Simulation summary

| formula | symmetry | system | functional | calculated energy band gap [eV] | measured |
|---|---|---|---|---|---|
| NaAlSi | P4/nmm | +2% biaxial strain in the (001) plane | DFT-PBEsol | 0.00 | unstrained NaAlSi (P4/nmm): band gap 0 eV (a metal, no gap) |
| Ag2Cu7 | P-31m | - | DFT-HSE06 | 0.00 | - |
| CdHfO<sub>3</sub> (cadmium hafnate) | I4/mcm | - | DD-r²SCANH | 3.07 | - |
| O<sub>4</sub>S<sub>3</sub>Y<sub>4</sub> | Amm2 | at 4.5 GPa | DFT (LDA) | 2.06 | - |